DFT results

r2SCAN run on Al2GeTe (P-4m2, No. 115), (113) surface finished: specific surface energy = 0.73 J/m2
r2SCAN+rVV10 run on CuInSnSe4 (I-4, No. 82) finished: max. principal κL (300 K, BTE, r2SCAN) = 4.81 W/(m K)
r2SCAN run on MnCu4Sn (F-43m, No. 216) finished: theoretical density = 8.56 g/cm3, signed distance to the hull of all other phases (positive above) = 5 meV/atom, E_coh per atom = 3.72 eV atom⁻¹, electronic density of states at the Fermi level N(EF) = 0.15 per eV per atom
derived from AMSET without the carriers' screening of phonons (r2SCAN's bands fitted to HSE06's, with spin-orbit coupling), and from the phonons' Boltzmann equation (r2SCAN) run on SrGeSe2 (Pmc2_1, No. 26) finished: peak n-type ZT at 300 K with the calculated lattice thermal conductivity = 0.0488
r2SCAN+rVV10 run on CaHgSn2P4 (I-4, No. 82) finished: theoretical density = 4.64 g/cm3, signed distance to the hull of all other phases (positive above) = 153 meV/atom, E_coh per atom = 3.26 eV atom⁻¹
r2SCAN run on SrAg2 (Imma) finished: bulk modulus B0 = 46 GPa
HSE06 run on Si2Se (Cmcm) finished: calculated min. direct gap = 0.56 eV
r2SCAN run on GdZnAl (P6_3/mmc, No. 194), (10-13) surface finished: specific surface energy = 1.24 J/m2
the bands' velocities (r2SCAN, with PBEsol's spin-orbit correction) run on MgSn2Sb2 (Cmc2_1, No. 36) finished: unscreened free-carrier plasma energy (r2SCAN meta-GGA, any SOC correction included) = 1.81 eV
r2SCAN run on Ca2PtIn8 (P4/mmm, No. 123) finished: theoretical density = 7.39 g/cm3, signed distance to the hull of all other phases (positive above) = 19 meV/atom, E_coh per atom = 3.11 eV atom⁻¹, electronic density of states at the Fermi level N(EF) = 0.35 per eV per atom
HSE06 run on ordered HgSnSb1.5As0.5 (C2, No. 5) finished: calculated band gap Eg = 0.00 eV
r2SCAN run on Nb3Co2Si (Fd-3m, No. 227), non-spin-polarized finished: atomic volume = 14.3 A^3/atom
r2SCAN+D4 run on Ge5Se6 (R-3m, No. 166) finished: calculated band gap Eg = 0.00 eV
r2SCAN run on Ga11S16 (P-4m2, No. 115) finished: net magnetization = 0.00 μ_B/atom
r2SCAN run on Sc2Au3Ga5 (Cmc2_1, No. 36) finished: rigidity modulus = 42 GPa, E = 111 GPa
r2SCAN+rVV10 run on Zr6CN3 (R3), (01-15) surface finished: specific surface energy = 2.45 J/m2